Task: estimate the LDA result for VInSbF$_6$ (P3) ((0001)-plane biaxial strain: +2%, cell clamped out of plane).
Answer: max. atomic spin moment m$_s$ 2.981 μ_B

Q: What does r2SCAN+rVV10 give for the copper tin fluoride CuSnF$_6$ (P-1)?
A: The max. atomic spin moment m$_s$ is 0.817 μ_B.

Task: estimate the LDA+U result for CuSiO$_3$ (Pmma) (uniaxial strain ∥ [010]: -3%) (remark: not the ground state).
Answer: max. atomic spin moment m$_s$ 0.691 μ_B

Q: What does mTASK give for AgFeS2 (I-4)?
A: The max. atomic spin moment m$_s$ is 3.815 μ_B.

Q: What does GGA-PBEsol give for the zinc chromium fluoride ZnCrF$_6$ (R-3) (uniaxial strain ∥ [0001]: -2.4%)?
A: The max. atomic spin moment m$_s$ is 1.710 μ_B, the E$_{strained}$ − E$_{unstrained}$ is 1.415 meV per atom and the σ (uniaxial, tension positive) is -1.502 GPa.

Task: estimate the LDA result for InGeCrF$_6$ (P3).
Answer: max. atomic spin moment m$_s$ 2.697 μ_B

Q: What does r2SCAN+rVV10 give for the barium iron tantalum oxide Ba$_2$FeTaO$_6$ (Fm-3m) (remark: not the ground state)?
A: The max. atomic spin moment m$_s$ is 4.087 μ_B.

Task: estimate the sX-LDA result for VClBr$_3$ (Pmn2$_1$) (at a pressure of 4 GPa).
Answer: max. atomic spin moment m$_s$ 1.369 μ_B